DFT results

A pair made of a Nb dopant on a Sn site and a N dopant on an O site in rutile SnO2 (charge 0, atom: Nb with 1 N at 1.86 Å and 5 O at 2.02 to 2.19 Å, part of the defect) was studied in HSE06 ΔSCF on r2SCAN geometries (remark: such values missed their lab check, which had only other elements), where its Nb 3d core-level shift with respect to Nb_Sn in the +1 charge state equals -1.45 eV.